First-principles data

- wurtzite GaN, Be on the Ga site paired with F on the N site, net spin 1 μB at charge 0 and 0 μB at charge -1: DD-r²SCAN (remark: one charge is never the lowest (negative U); such values missed their lab check) emission linewidth at 0 K for hole capture by the -1 charge state 0.47 eV
- zinc-blende AlAs, Cr on the Al site, net spin 2 μB at charge +1 and 3 μB at charge 0: HISS (remark: may be a broken-symmetry spin state; such values missed their lab check) emission bandwidth at 0 K for electron capture by a center of charge +1 0.15 eV
- 2H-AlN, Be on the Al site paired with a N-site vacancy, net spin 1 μB at charge +1 and 0 μB at charge 0: DFT-r2SCAN (remark: such values missed their lab check) emission bandwidth at 0 K for electron capture by a center of charge +1 0.57 eV
- zincite (OZn), Au on the Zn site, net spin 1 μB at charge 0 and 0 μB at charge -1: DFT-HSE06 (remark: such values missed their lab check) emission linewidth at 0 K for hole capture by the -1 charge state 0.35 eV
- beta-Si3N4 (P63/m), C on Si's site next to Hf on Si's site, net spin 0 μB at charge -2 and 1 μB at charge -3: DD-r²SCAN (remark: it has rearranged away from the named sites; such values missed their lab check) emission bandwidth at 0 K for electron capture by a center of charge -2 0.60 eV, emission linewidth at 0 K for hole capture by the -3 charge state 0.65 eV
- bixbyite O3Sc2, N on the O site, net spin 1 μB at charge 0 and 0 μB at charge -1: DFT-r2SCAN (remark: such values missed their lab check) emission bandwidth at 0 K for electron capture by a center of charge 0 0.60 eV
- monoclinic O2Zr, C interstitial, net spin 1 μB at charge -3 and 0 μB at charge -4, in a metastable form at charge -3: DFT-HSE06 (remark: one charge is never the lowest (negative U); the same atoms are lower as another defect; the host also self-traps holes; such values missed their lab check) emission linewidth at 0 K for hole capture by the -4 charge state 0.43 eV
- tetragonal GeO2, Ag on the Ge site, net spin 0 μB at charge +1 and 1 μB at charge 0, in a metastable form at charge +1: DD-r²SCAN (remark: such values missed their lab check) emission bandwidth at 0 K for electron capture by a center of charge +1 0.65 eV
- monoclinic HfO2, O-site vacancy paired with the H interstitial, on the O site with 3 Hf neighbours at a mean 2.08 Å, net spin 0 μB at charge +3 and 1 μB at charge +2: DFT-HSE06 (remark: one charge is never the lowest (negative U); the pair isn't bound at some charges; the host also self-traps holes; such values missed their lab check) emission linewidth at 0 K for hole capture by the +2 charge state 0.51 eV
- diamond cubic Si (Fd-3m, #227), substitutional In impurity paired with the Ni interstitial, net spin 1 μB at charge 0 and 0 μB at charge -1, in a metastable form at charge -1: HISS (remark: such values missed their lab check) emission bandwidth at 0 K for electron capture by a center of charge 0 0.12 eV, emission linewidth at 0 K for hole capture by the -1 charge state 0.12 eV
- zinc-blende SeZn (F-43m, #216), Fe on the Zn site, net spin 5 μB at charge +1 and 4 μB at charge 0: HISS (remark: such values missed their lab check) emission bandwidth at 0 K for electron capture by a center of charge +1 0.21 eV
- alpha-Al2O3 (R-3c), C on O's site next to a vacancy of O, net spin 1 μB at charge -1 and 0 μB at charge -2, in a metastable form at charge -1: DD-r²SCAN (remark: such values missed their lab check) emission bandwidth at 0 K for electron capture by a center of charge -1 0.76 eV, emission linewidth at 0 K for hole capture by the -2 charge state 0.72 eV
- HfO4Zr (Pc, #7), Sb on the Hf site, net spin 1 μB at charge -2 and 0 μB at charge -3, in a metastable form at charge -2: DFT-r2SCAN (remark: one charge is never the lowest (negative U); the same atoms are lower as another defect; the host also self-traps holes; such values missed their lab check) emission linewidth at 0 K for hole capture by the -3 charge state 0.41 eV
- zinc-blende GaP, Ga-site vacancy, net spin 2 μB at charge -1 and 1 μB at charge -2: DD-r²SCAN (remark: such values missed their lab check) emission linewidth at 0 K for hole capture by the -2 charge state 0.12 eV
- 4H-CSi (P63mc, #186), B on the C site paired with Mg on the Si site, on the quasi-cubic site of C and the quasi-cubic site of Si, net spin 1 μB at charge +2 and 2 μB at charge +1: DFT-HSE06 (remark: it has rearranged away from the named sites; one charge is never the lowest (negative U); the same atoms are lower as another defect; such values missed their lab check) emission bandwidth at 0 K for electron capture by a center of charge +2 0.38 eV, emission linewidth at 0 K for hole capture by the +1 charge state 0.33 eV
- C (Fd-3m), Na on C's site, net spin 2 μB at charge -1 and 1 μB at charge -2: DFT-HSE06 (remark: the spin is unsure; such values missed their lab check) emission bandwidth at 0 K for electron capture by a center of charge -1 0.11 eV, emission linewidth at 0 K for hole capture by the -2 charge state 0.13 eV